{"formula": "(0001) face of bare cobalt", "case": "ordered monolayer of the carboxylic acid C8H8O2 (R-COOH → RCOO* + ½ H2, R = benzyl), 3.17 molecules per square nanometre, with 1 in the computational cell", "xc": "optB88-vdW on rev-vdW-DF2 geometries", "remark": "not checked against measurements; uncertain by about 0.2 μB", "change in the ferromagnetic slab's spin moment on coating [μB per molecule]": 0.0}